SnSi₃C (space group Cm) by GGA-PBEsol -> reflectance at 589 nm 49.41 %, refractive index at 589 nm 3.924, extinction coefficient at 589 nm 2.603, refractive index at 193 nm 1.217, extinction coefficient at 193 nm 2.474
HfAl₃ (hafnium trialuminide) (space group Fmmm) by LAK -> reflectance at 589 nm 50.22 %, refractive index at 589 nm 4.676, refractive index at 193 nm 1.137, extinction coefficient at 193 nm 2.678
Sc4NiPt3Cu4Sn4 (space group P-43m) by r²SCAN -> reflectance at 589 nm 58.16 %, extinction coefficient at 589 nm 3.492, refractive index at 193 nm 1.512, extinction coefficient at 193 nm 2.389
NaHS (sodium hydrosulfide) (space group Pmc2₁) by DD-r2SCANH -> reflectance at 589 nm 5.038 %, refractive index at 589 nm 1.579, extinction coefficient at 589 nm 0.000, refractive index at 193 nm 1.924, extinction coefficient at 193 nm 0.117